## single Ga-for-Ta substitution 0.6 Å deep in the N-terminated ε-TaN(10-11) slab, off-site relaxation of Ga
rev-vdW-DF2 results
remark: this method missed its lab check on pure metals
substitutional incorporation energy (Ga source: gaseous GaH3 minus 3/2 H2, Ta sink: crystalline Ta): -0.24 eV
segregation energy ΔE_seg referenced to a like site 3.7 Å beneath the surface (negative values favour this site): -3.12 eV

## Si-terminated hexagonal MoSi2(10-11) with Ir in place of one Si atom 4.5 Å below the surface
BEEF-vdW on rescaled rev-vdW-DF2 geometries results
remark: the same calculation in rev-vdW-DF2 missed its lab check on pure metals
E_sub (Ir replacing Si, solid Ir and Si as references): 1.81 eV